Computed values

compound  symmetry  system  theory  remark  result
MoN  Pnma  Y on Mo's site, rich limits set by the pure elements or spontaneous vacancies, ignoring other compounds  r²SCAN  not checked against measurements; the perfect host can distort, which makes this less sure  Y impurity formation energy in the Mo-rich limit, referenced to bulk Y -0.86 eV; Y impurity formation energy in the N-rich limit, referenced to bulk Y -1.88 eV
OsAl  Pm-3m  Zn_Al  optB86b-vdW on r2SCAN geometries  not checked against measurements  solution energy of Zn relative to bulk Zn and bulk Al 1.69 eV